Compound	Symmetry	System	Functional	Remark	Total spin moment ms of the cell [μ_B]	Maximum local spin moment [μ_B]
Al2PAs	R3m	Cd substituting for Al (next to 4 As), 1 in 16	PBEsol+D3	doubtful: the moment doesn't fit the electron count, so bands are partly filled on this k-mesh	0.555	0.060
Ga4TeSe2S	P3m1, no. 156	neutral Ga_Te center, supercell size: 32 atoms	DFT (LDA)	doubtful: the moment doesn't fit the electron count, so bands are partly filled on this k-mesh	0.718	0.122
potassium tungstate (K2WO4)	C2/m, no. 12	neutral V_W center, supercell size: 28 atoms	DFT-PBE	-	6	1.575
SiGe15	P3m1	neutral Ge vacancy (site 12 of 15), 48-atom cell	LAK	doubtful: the moment doesn't fit the electron count, so bands are partly filled on this k-mesh	0.586	0.133